Simulation summary

[PBEsol+DMFT] VPt (P4/mmm): largest lasting moment of a d shell in the paramagnet = 0.358 μB, largest instantaneous moment of a d shell = 1.942 μB, mass enhancement of the quasiparticles = 1.395
[PBEsol+DMFT] CaNi3 (R-3m): largest lasting moment of a d shell in the paramagnet = 0.245 μB, largest instantaneous moment of a d shell = 1.004 μB, mass enhancement of the quasiparticles = 1.894
[PBEsol+DMFT] Pd3InSnSe2 (R-3m): largest lasting moment of a d shell in the paramagnet = 0.028 μB, largest instantaneous moment of a d shell = 0.758 μB, mass enhancement of the quasiparticles = 1.025
[PBEsol+DMFT] B2 CoFe (Pm-3m), -3% isotropic strain within the (111) plane: largest lasting moment of a d shell in the paramagnet = 2.306 μB, largest instantaneous moment of a d shell = 2.611 μB
[PBEsol+DMFT] Ca2Rh3As (R-3m), +1% biaxial strain in the (0001) plane: largest lasting moment of a d shell in the paramagnet = 0.057 μB, largest instantaneous moment of a d shell = 1.088 μB, mass enhancement of the quasiparticles = 1.119
[PBEsol+DMFT] rhombohedral bismuth ferrite (R3c), under biaxial strain of +2% in the (10-10) plane, other dimensions fixed: largest lasting moment of a d shell in the paramagnet = 4.700 μB, largest instantaneous moment of a d shell = 4.726 μB
[PBEsol+DMFT] MgNiIn (I4mm): largest lasting moment of a d shell in the paramagnet = 0.050 μB, largest instantaneous moment of a d shell = 0.898 μB, mass enhancement of the quasiparticles = 1.185
[PBEsol+DMFT] HfMo3N4 (Pm-3m), constrained to the HfTi3N4 lattice: largest lasting moment of a d shell in the paramagnet = 0.244 μB, largest instantaneous moment of a d shell = 1.694 μB, mass enhancement of the quasiparticles = 1.238
[PBEsol+DMFT] anti-NiAs-type niobium nitride, under biaxial strain of +1% in the (11-20) plane, other dimensions fixed: largest lasting moment of a d shell in the paramagnet = 0.048 μB, largest instantaneous moment of a d shell = 1.566 μB, mass enhancement of the quasiparticles = 1.076
[PBEsol+DMFT] CaRu2Zn2B (P4/mmm): largest lasting moment of a d shell in the paramagnet = 0.155 μB, largest instantaneous moment of a d shell = 1.400 μB, mass enhancement of the quasiparticles = 1.211
[PBEsol+DMFT] CsVTe3 (C222_1), constrained to the CsVSe3 lattice: largest lasting moment of a d shell in the paramagnet = 0.267 μB, largest instantaneous moment of a d shell = 1.937 μB, mass enhancement of the quasiparticles = 1.253
[PBEsol+DMFT] V4MoC4 (I4/m): largest lasting moment of a d shell in the paramagnet = 0.135 μB, largest instantaneous moment of a d shell = 1.738 μB, mass enhancement of the quasiparticles = 1.165
[PBEsol+DMFT] Cu2NiSiO4 (P2/m): largest lasting moment of a d shell in the paramagnet = 1.868 μB, largest instantaneous moment of a d shell = 1.905 μB
[PBEsol+DMFT] VPtAl (F-43m), constrained to the TaPtAl lattice: largest lasting moment of a d shell in the paramagnet = 0.209 μB, largest instantaneous moment of a d shell = 2.048 μB
[PBEsol+DMFT] Mg2Pd3As (R-3m): largest lasting moment of a d shell in the paramagnet = 0.005 μB, largest instantaneous moment of a d shell = 0.598 μB, mass enhancement of the quasiparticles = 1.009
[PBEsol+DMFT] Ta8ZrNb (P-1): largest lasting moment of a d shell in the paramagnet = 0.149 μB, largest instantaneous moment of a d shell = 1.740 μB, mass enhancement of the quasiparticles = 1.012